First-principles data

amorphous InGaZnO<sub>4</sub> with a low mass density of 4.75 g cm⁻³, In atom (neighbours O at 2.00, 2.04, 2.06 and 2.32 Å; nearest metal Zn at 2.96 Å; 2.68 Å from the defect) at an O vacancy (charge +2; the missing O was bonded to 2 In and 1 Zn; nearest metals In at 2.5 Å, Zn at 2.6 Å, In at 2.7 Å, Ga at 3.3 Å and Ga at 3.6 Å)
functional: r²SCAN ΔSCF
remark: not checked against measurements; a learned potential made the glass; the structure isn't a minimum in HSE06; includes a lasting rearrangement of the glass; without the cell's charged background, about 0.2 eV higher per unit of positive charge
core-level In 3d binding-energy shift (relative to its element's mean in the defect-free film): 0.81 eV